First-principles data

Compound & Space group & Functional & Result \\
\hline
Sc3GaAl2N6 & P3m1 & MACE-MPA-0 (machine-learned potential) & c44 53.47 GPa; polycrystalline Poisson's ratio ν (Hill average) 0.333; aggregate compressional wave velocity V_P 7.997 km s⁻¹; isotropic aggregate V_S 4.002 km s⁻¹; elastic Debye temperature θ_D 573.1 K \\
InBi3S6 & R3m & PET-MAD-S 1.6+D3(BJ) (machine-learned potential) & c44 14.90 GPa; polycrystalline Poisson's ratio ν (Hill average) 0.336 \\
AgInGeS4 & I-4 & PBEsol & c44 22.45 GPa; polycrystalline Poisson's ratio ν (Hill average) 0.306; aggregate compressional wave velocity V_P 3.543 km s⁻¹; isotropic aggregate V_S 1.873 km s⁻¹; elastic Debye temperature θ_D 216.5 K \\
GaFeBa2 & R3m & MACE-MPA-0 (machine-learned potential) & c44 5.03 GPa; frequency of the highest optical mode at Γ in the computed cell 166.9 cm^-1; polycrystalline Poisson's ratio ν (Hill average) 0.287; aggregate compressional wave velocity V_P 2.550 km s⁻¹; isotropic aggregate V_S 1.393 km s⁻¹; elastic Debye temperature θ_D 135.4 K \\
CuSr2Ba2 & P4/mmm & PET-OMat-S (machine-learned potential) & c44 7.98 GPa; polycrystalline Poisson's ratio ν (Hill average) 0.245; aggregate compressional wave velocity V_P 2.648 km s⁻¹; isotropic aggregate V_S 1.538 km s⁻¹; elastic Debye temperature θ_D 138.3 K \\
WPbBaO6 & P312 & PET-MAD-S 1.6 (machine-learned potential) & c44 26.57 GPa; polycrystalline Poisson's ratio ν (Hill average) 0.345; aggregate compressional wave velocity V_P 4.139 km s⁻¹; isotropic aggregate V_S 2.014 km s⁻¹; elastic Debye temperature θ_D 264.7 K \\
chalcopyrite magnesium silicon arsenide & - & PET-OMAD-S (machine-learned potential) & c44 37.88 GPa; frequency of the highest optical mode at Γ in the computed cell 384.8 cm^-1; polycrystalline Poisson's ratio ν (Hill average) 0.323; aggregate compressional wave velocity V_P 5.059 km s⁻¹; isotropic aggregate V_S 2.588 km s⁻¹; elastic Debye temperature θ_D 301.8 K \\
InCoFeTi & F-43m & PBEsol & c44 100.5 GPa; polycrystalline Poisson's ratio ν (Hill average) 0.286; aggregate compressional wave velocity V_P 6.038 km s⁻¹; isotropic aggregate V_S 3.304 km s⁻¹; elastic Debye temperature θ_D 462.9 K \\